DFT results

crystal  space group  case  theory  remark  result
In4IrCa(0 0 1) slab  Pmma, #51  thickness t = 14.9 Å  HSE06  doubtful  density of states within about 0.2 eV of the Fermi energy 0.444 states/eV per atom
AlTa2C MAX phase  -  Mo dopant on a Ta site, 1 in every 16 substituted  PBEsol+DMFT  -  long-time d-shell moment in the paramagnet (maximum over sites) 0.087 μ_B; largest instantaneous d-shell moment m_inst 1.752 μ_B
NiSbAs  Pmn21, #31  -  r²SCAN  -  unit cell dimension a 3.734 Å; unit-cell parameter b 4.936 Å; unit-cell parameter c 6.055 Å; density 7.600 g/cc; mean nearest-neighbor separation 2.419 Å; shortest interatomic contact 2.368 Å
CuCoTi6(1 0 0) slab  I4/mmm, #139  thickness t = 10.5 Å  LDA  -  density of states within about 0.2 eV of the Fermi energy 1.222 states/eV per atom